Calculated properties

chalcopyrite SnBeAs2 by r2SCAN meta-GGA → volumetric mass density 5.18 g/cm³, signed distance to the hull of all other phases (positive above) -73 meV atom⁻¹, atomisation energy per atom 3.45 eV atom⁻¹
defect chalcopyrite Al2CdS4 by r2SCAN+rVV10 → volumetric mass density 3.14 g/cm³, signed distance to the hull of all other phases (positive above) -30 meV atom⁻¹, atomisation energy per atom 4.17 eV atom⁻¹; vs expt.: density = 3.06 g/cm³ (thiogallate)
ZrIn26 (I4/mmm) by DFT (PBEsol) → volumetric mass density 7.59 g/cm³, signed distance to the hull of all other phases (positive above) 45 meV atom⁻¹, total density of states (TDOS) at EF 0.56 per eV per atom
γ-Ca2SiO4 by r2SCAN meta-GGA → volumetric mass density 2.98 g/cm³, signed distance to the hull of all other phases (positive above) -24 meV atom⁻¹, atomisation energy per atom 6.20 eV atom⁻¹; vs expt.: density = 2.97 g/cm³ (γ (shannonite))